At the GAM level, Be4CsP3 in P4/mmm, No. 123 shows a formation energy per atom of 0.1 eV atom⁻¹.
At the r2SCAN+D3(BJ) level, Al2SeS in R3m shows a formation energy per atom of -0.9 eV atom⁻¹.
At the vdW-DF3-opt1 level, AgI6LaLi2 in P-3m1, No. 164 shows a formation energy per atom of -1.3 eV atom⁻¹.
According to vdW-DF2, AlO3Y in P6_3cm, No. 185 has a formation energy per atom of -3.7 eV atom⁻¹. Experimentally, AlO3Y (perovskite, Pnma) has a formation enthalpy of -3.7589 eV/atom (298 K).
According to r2SCAN+rVV10+SOC, Al4Ir2Pt in R-3m, No. 166 has a formation energy per atom of -0.9 eV atom⁻¹.
At the hybrid DFT (HSE06) level, Cu8Ge in I4/mmm, No. 139 shows a formation energy per atom of 0.0 eV atom⁻¹.
According to DFT (r2SCAN), Cu2TlAlS4 in I-4 has a formation energy per atom of -0.6 eV atom⁻¹.
According to DFT (r2SCAN), Pd3NaAg2O6 in P2/m has a formation energy per atom of -0.6 eV atom⁻¹.
According to DFT (r2SCAN), V4Rh4ZnIn3 in I4mm has a formation energy per atom of -0.3 eV atom⁻¹.
According to DFT (PBEsol), ScMgAlO4 in R3m has a formation energy per atom of -3.2 eV atom⁻¹.
According to DFT (r2SCAN), ordered AlSb0.4As0.6 in Cm, No. 8 has a formation energy per atom of -0.5 eV atom⁻¹.
At the hybrid DFT (HSE06) level, ordered Sr1.5Ca0.5N2H in P1, No. 1 shows a formation energy per atom of -0.5 eV atom⁻¹.
According to PET-OMat-S (machine-learned potential), K2PbSb2Sn in P3m1, No. 156 has a formation energy per atom of -0.3 eV atom⁻¹.
According to PET-OMat-S (machine-learned potential), Ag2B2SSe3 in C2 has a formation energy per atom of -0.1 eV atom⁻¹.
According to r2SCAN-L, LaZr3 in P4/mmm, No. 123 (remark: doubtful: it includes the strain energy of another functional's geometry) has a formation energy per atom of 0.1 eV atom⁻¹.
According to DFT (r2SCAN), As2In6P3Sb in P3m1, No. 156 has a formation energy per atom of -0.3 eV atom⁻¹.